Simulation summary

r²SCAN predicts that the a-Al₂O₃–crystalline IrTa interface, with 4.5 O/nm² at the interface (remark: a learned potential made the glass; this method failed its lab check) has a metal gate effective work function of 4.957 eV. r²SCAN predicts that the a-HfO₂–largely disordered HfNi interface, with 7 O/nm² at the interface (remark: a learned potential made the glass; this method failed its lab check) has a metal gate effective work function of 3.729 eV. r²SCAN gives the a-HfO₂–crystalline W₃Ta interface (remark: a learned potential made the glass; this method failed its lab check) a metal gate effective work function of 3.924 eV. r²SCAN predicts that the a-Al₂O₃–crystalline MoVN₂ interface (remark: a learned potential made the glass; this method failed its lab check) has a metal gate effective work function of 3.831 eV. r²SCAN predicts that the a-Al₂O₃–crystalline WZn interface, with 2 O/nm² at the interface (remark: a learned potential made the glass; this method failed its lab check) has a metal gate effective work function of 4.580 eV. r²SCAN gives the a-HfO₂–crystalline AlMo interface, with 4.5 O/nm² at the interface (remark: a learned potential made the glass; this method failed its lab check) a metal gate effective work function of 3.812 eV. r²SCAN gives the a-SiO₂–La₃Au interface (remark: a learned potential made the glass) a metal gate effective work function of 3.152 eV and a vacuum WF of the gate electrode with the dielectric removed of 2.653 eV. r²SCAN gives largely disordered AlSr on amorphous Al2O3 (remark: a learned potential made the glass; this method failed its lab check) a metal gate effective work function of 3.173 eV. r²SCAN gives the a-ZrO₂–crystalline Al₃Tc interface (remark: a learned potential made the glass; this method failed its lab check) a metal gate effective work function of 3.768 eV. r²SCAN gives the a-ZrO₂–BeIr interface (remark: a learned potential made the glass; this method failed a lab check: effective work function on HfO₂) a metal gate effective work function of 4.269 eV. r²SCAN predicts that the a-ZrO₂–BeZn interface (remark: a learned potential made the glass; this method failed a lab check: effective work function on HfO₂) has a metal gate effective work function of 3.732 eV. r²SCAN predicts that the a-SiO₂–MgW interface (remark: a learned potential made the glass) has a metal gate effective work function of 3.329 eV, a vacuum WF of the gate electrode with the dielectric removed of 3.340 eV and an unrelaxed W_sep of 1.324 J/m2. r²SCAN gives PtSb on amorphous Al2O3 (remark: a learned potential made the glass; this method failed a lab check: effective work function on HfO₂) a metal gate effective work function of 4.815 eV. r²SCAN predicts that the a-HfO₂–Zn₃Fe interface (remark: a learned potential made the glass; this method failed a lab check: effective work function on HfO₂) has a metal gate effective work function of 3.821 eV. r²SCAN predicts that the a-ZrO₂–crystalline Zr₃Mo interface, with 4.5 O/nm² at the interface (remark: a learned potential made the glass; this method failed its lab check) has a metal gate effective work function of 3.532 eV. r²SCAN gives the a-Al₂O₃–largely disordered Al₃Ru interface, with 2 O/nm² at the interface (remark: a learned potential made the glass; this method failed its lab check) a metal gate effective work function of 3.768 eV. r²SCAN gives the a-ZrO₂–largely disordered Ca interface, with 7 O/nm² at the interface (remark: a learned potential made the glass; this method failed its lab check) a metal gate effective work function of 3.416 eV. r²SCAN gives TaW on amorphous SiO2 (remark: a learned potential made the glass) a metal gate effective work function of 4.027 eV and a vacuum WF of the gate electrode with the dielectric removed of 4.091 eV. r²SCAN gives the a-HfO₂–CoOs interface (remark: a learned potential made the glass; this method failed a lab check: effective work function on HfO₂) a metal gate effective work function of 4.445 eV. r²SCAN predicts that the a-HfO₂–crystalline Nb₃Al interface, with 7 O/nm² at the interface (remark: a learned potential made the glass; this method failed its lab check) has a metal gate effective work function of 3.933 eV. r²SCAN gives the a-HfO₂–largely disordered CaOs interface (remark: a learned potential made the glass; this method failed its lab check) a metal gate effective work function of 3.436 eV. r²SCAN gives crystalline Tc3Ta on amorphous ZrO2 with 7 O/nm² between them (remark: a learned potential made the glass; this method failed its lab check) a metal gate effective work function of 4.555 eV. r²SCAN gives the a-ZrO₂–crystalline Nb₃YN₄ interface, with 4.5 O/nm² at the interface (remark: a learned potential made the glass; this method failed its lab check) a metal gate effective work function of 4.307 eV. r²SCAN predicts that the a-SiO₂–Ir₃Tc interface (remark: a learned potential made the glass) has a metal gate effective work function of 4.730 eV, a vacuum WF of the gate electrode with the dielectric removed of 4.946 eV and an unrelaxed W_sep of 0.736 J/m2.